{"formula": "ScP2S4Cl", "sg": "P4/mmm", "xc": "PET-MAD-S 1.6 (machine-learned potential)", "atomic volume [A^3/atom]": 23}